Rh monomer at an A step (square microfacet) on Au(111)
functional: r²SCAN+rVV10
remark: the adatom is metastable, as it's lower once it enters or rearranges the surface
distance to the closest Au atom at the foot of the step: 2.63 Å
Bader charge at the step's foot: 0.18 e
Hirshfeld local magnetic moment magnitude at the bottom of the step: 0.98 μ_B